Q: What does r2SCAN+rVV10 shifted to the HSE06 gap give for AlSe2 (C2/m)?
A: The calculated absorption onset relative to the band gap is 0.63 eV, the direct-transition absorption onset at α = 10 × 10⁴ cm⁻¹ is 2.77 eV, the absorption coefficient at 589 nm from direct transitions is 0.13 per μm and the limiting efficiency of a 0.5-micrometre-thick solar cell based on the direct absorption spectrum is 12.4 %.